Computed values

[RPBE] zircon-type ScPO4: NAC-corrected ω_max at Γ = 1130 cm⁻¹